- D019 YMg₃, substitutional Mn impurity at the Mg site, 1-in-18 replacement: HSE06 mean density of states in a window of roughly ±0.4 eV centred on EF 0.608 states/eV per atom, spin polarisation near the Fermi level 0.06 %, net μ_spin per cell 3.743 μB, largest atomic spin magnetic moment 4.714 μB
- VNi14Ge [P4/mmm], neutral Ni vacancy (site 3 of 5), 32-atom cell: r2SCAN (remark: doubtful) spin polarisation near the Fermi level -60.63 %, net μ_spin per cell 12.21 μB, largest atomic spin magnetic moment 0.967 μB
- orthorhombic PtSi(110) surface, slab thickness = 7.6 Å: GAM computed Eg 0.00 eV; vs measured: bulk PtSi (B31, Pnma): band gap 0 eV (a metal, no gap)
- cubic CuAu₃(311) surface [No. 221], slab thickness = 6.0 Å: PBEsol (remark: doubtful) mean density of states in a window of roughly ±0.2 eV centred on EF 0.365 states/eV per atom
- cubic CrInCs₂I₆ [No. 225], neutral In vacancy defect, 40-atom supercell: PBEsol+DMFT (remark: not the ground state) maximum PM-phase persistent d-shell moment 4.008 μB, max. instantaneous d moment 4.137 μB
- Fe5Sn [C2/m], (010) surface, 8.2 Å film: r2SCAN work function Φ 4.51 eV
- monoclinic TlNa₂As(010) surface [No. 11], slab thickness = 6.8 Å: optPBE-vdW ionization potential 3.76 eV
- tetragonal Fe₄ScSi₂ [No. 136], neutral Sc vacancy defect, 28-atom supercell, elemental reference states: HSE06 (remark: doubtful: it includes the strain energy of another functional's geometry) formation enthalpy 3.57 eV
- monoclinic Ga₂S₂Te(010) surface [No. 9], slab thickness = 10.4 Å: r2SCAN ionization potential 5.62 eV
- rhombohedral AlSc₂Se [No. 166]: PBEsol mean density of states in a window of roughly ±0.4 eV centred on EF 0.436 states/eV per atom
- Sn2La3BiPb2O12 [R3]: MACE-MPA-0+D3(BJ) (machine-learned potential) GH 27.63 GPa, Young's modulus (Voigt–Reuss–Hill average) 73.54 GPa, elastic stiffness c11 164.5 GPa, elastic stiffness c12 100.2 GPa, elastic stiffness c13 56.12 GPa, elastic stiffness c33 55.08 GPa
- orthorhombic Zr₃Mg [No. 59]: WC mean density of states in a window of roughly ±0.2 eV centred on EF 0.982 states/eV per atom